First-principles data

DFT (r2SCAN) gives Se at the As position (Se_{As}) (next to 2 Al and 2 In) in InGaAlAs3 (Imm2, orthorhombic) (6.67% Se doping) a lattice parameter along the a axis of 4.123 Å, a b of 4.124 Å, a unit cell dimension c of 17.57 Å, an average nearest-neighbor distance at the 4-coordinate dopant site of 2.646 Å and a ΔV/V (per-atom volumes) of 1.212 %.